Calculated properties

| Compound | Space group | Case | Functional | Remark | Result |
|---|---|---|---|---|---|
| gas-phase reaction MoO2Br2 + cyclo[NHSiH2NHSiH2] → MoO(cyclo[NSiH2NHSiH2])(OH)Br2 | - | second reactant: a molecular model of a silazane ring of two Si; surface modeled: silicon nitride | ωB97M-V//ωB97X-D3(BJ) | not checked against measurements; a structure keeps a stray imaginary mode | activation enthalpy at 298 K (from separated reactants, singlet path) 99.6 kJ/mol |
| β-Si$_3$N$_4$ | - | Fe interstitial (Fe$_{\mathrm{i}}$), total magnetic moment 4 μB for q = +2 and 3 μB for q = +1 | DFT-r2SCAN | such values missed their lab check | emission width at 0 K (electron capture at charge +2) 0.53 eV |
| wurtzite AlN co-doped with 2.08% C and 2.08% O on the anion sublattice | - | no external stress, supercell composition Al$_{48}$CN$_{46}$O | r²SCAN+rVV10 | - | mean Born effective charge of O (perpendicular to c) -2.38 e; mean Born effective charge of O (along c) -2.10 e |
| wurtzite GaN | P6$_3$mc, #186 | substitutional Rh on the Ga site (Rh$_{\mathrm{Ga}}$) | DFT-HSE06 | less sure for a partly filled d or f shell; the host's gap may be too narrow | transition level above valence band (+2/+1) 0.88 eV; transition level below conduction band (+2/+1) 2.33 eV; transition level above valence band (+1/0) 1.45 eV; transition level below conduction band (+1/0) 1.76 eV; transition level above valence band (0/-1) 2.02 eV; transition level below conduction band (0/-1) 1.20 eV |
| amorphous InGaZnO$_4$ | - | Ga atom (bonded to 4 O; 2.48 Å from the defect) at interstitial H (charge -1; as H on metal; nearest metals Zn at 1.6 Å, Zn at 1.7 Å, Ga at 2.5 Å, Ga at 2.8 Å and In at 3.5 Å) | DFT-r2SCAN | such values missed their lab check; a learned potential made the glass; usually not the lowest form at this charge; includes a lasting rearrangement of the glass | quadrupole coupling C_Q of ⁷¹Ga 16.4 MHz; field-gradient asymmetry η 0.78 |
| gas-phase reaction Ti(NMe2)3(OPh) → Ti(NMe2)3 + OPh | - | - | ωB97M(2)//PBE0-D3(BJ) | not checked against measurements | bond dissociation enthalpy at 298 K 395.9 kJ/mol |
| third transition state in the aqueous cleavage of the Zn-O bond of Zn(OH)(H2O)2-OZn(OH)(H2O)2 (a cluster model of an oxide of In, Ga, Zn or Sn, such as IGZO or ITO) by oxalic acid | - | 3 further explicit waters, etchant at 1 mol/L, a path on which the metal first binds the new group; at this point: Zn-O breaks | ωB97M-V/SMD//B3LYP-D4 | - | Zn-O Wiberg bond order (bond to the leaving group) 0.04; intrinsic atomic orbital charge on the central Zn 1.56 e; intrinsic atomic orbital charge on the leaving O -1.05 e |
| the aqueous cleavage of the Ge-Ge bond of Ge(OH)3-GeH3 (a cluster model of germanium) by water | - | 3 further explicit waters, in pure water, associative path | PBE0-D3(BJ)/SMD//B3LYP-D4 | this method missed its lab check; the change with temperature is unreliable; ωB97M-V's barriers for Ge and SiGe are far above those from measured etch rates | log10 of the Eyring rate per bond in s⁻¹ (80 °C, in pure water) -10.8; log10 of the Eyring rate per bond in s⁻¹ (160 °C, in pure water) -8.1 |
| OH-terminated a-MoO$_3$ (4.1 OH/nm²) as a model for molybdenum native oxide | - | H2O adsorbed on a full inhibitor layer of aniline (bound by aniline + OH* → C6H6N* + H2O; 2.7 per nm²), 1.46 nm² supercell, gas pressure 10 Pa | transition-state theory on HSE06-D3(BJ)//r²SCAN+rVV10 | r2SCAN+rVV10 missed its lab check on layers' densities and losses; one patch of a glass that a learned potential made | log10 of the equilibrium fractional coverage by the intact molecule, ignoring reactions (250 °C) -12.3 |
| amorphous oxide with a metal composition of In:Ga:Zn = 3:1:1 | - | O atom (bonded to 3 In and 1 Ga; 2.86 Å from the defect) at interstitial H (charge -1; as H on metal; nearest metals In at 1.8 Å, In at 2.2 Å, Ga at 2.6 Å, In at 2.8 Å and In at 3.4 Å) | LAK on r²SCAN geometries | such values missed their lab check; a learned potential made the glass; usually not the lowest form at this charge; includes a lasting rearrangement of the glass | quadrupole coupling C_Q of ¹⁷O -2.90 MHz |
| cubic cobalt silicide CoSi | P2$_1$3, #198 | Co self-interstitial (Co$_{\mathrm{i}}$) | RPBE | the same calculation in r2SCAN missed its lab check on diffusion in compounds | migration barrier 1.22 eV; activation energy of diffusion, formation plus migration (stoichiometric crystal at 300 °C) 5.28 eV |
| cubic Nb | Im-3m, #229 | aluminum impurity atoms dissolved | DFT-r2SCAN | this method missed its lab check on differences between solutes | equilibrium activation energy of diffusion by vacancies, from its most stable site 3.42 eV |
| the aqueous equilibrium [Zn(H2O)6]²⁺ + C2H2N3⁻ ⇌ [Zn(C2H2N3)(H2O)5]⁺ + H2O | - | ligand, in any protonation state: 1,2,4-triazole | PBE0-D3(BJ)/SMD//B3LYP-D4 with no outer waters | the same calculation in ωB97M-V/SMD missed its lab check; the method's mean absolute error on like measurements is 8.8 log units | log10 of the binding constant at 25 °C 9.6 |
| perovskite SrTiO3 with 1 La for Sr and 1 Sc for Ti in 8 formula units | - | one quasi-random cell, stress-free, space group R3, pseudocubic axes a ≤ b ≤ c | PBEsol on r²SCAN+rVV10 geometries | this method missed its lab check | optical permittivity along a 5.90; optical permittivity along b 5.90; optical permittivity along c 5.90 |
| monoclinic ordered Hf$_{0.5}$Zr$_{0.5}$O$_2$ | Pc, #7 | Hf vacancy defect (Vac$_{\mathrm{Hf}}$), polar orthorhombic phase, Hf and Zr in alternate (001) planes, charge -3, spin 1/2, about C1 symmetry, nucleus: Zr with 7 O at 2.03 to 2.31 Å, 4.14 Å from the atom with the most spin | DFT-HSE06 | this charge is never the stable one | quadrupole coupling eQVzz/h of ⁹¹Zr 23.6 MHz; field-gradient asymmetry η 0.27; net spin on the atom (in its Voronoi cell) 0.007 electrons; net s spin on the atom (in its PAW sphere) 0.002 electrons; net p spin on the atom (in its PAW sphere) 0.002 electrons; net d spin on the atom (in its PAW sphere) 0.003 electrons |
| a-AuAl | - | quenched from the melt | DFT-PBEsol | a learned potential made the glass | density 10.7 g/cm³; volume change from the P21/m crystal with as many atoms (uncertain by 0.5 points or more) 2.5 % |